crystal & symmetry & theory & cell volume per atom [A^3/atom] \\
\hline
IrCuAl4 & I422 & SevenNet-0 (machine-learned potential) & 15.4 \\
HfSnO4 & I41md & r²SCAN & 12.3 \\
AuInSn & R-3m & r²SCAN & 24.4 \\
Si2GeO6 & C222 & PBEsol & 14.9 \\